Ag2HgSiTeS3 (Cm), element: S by r²SCAN => average screening contribution to the S 2p3/2 shift 0.42 eV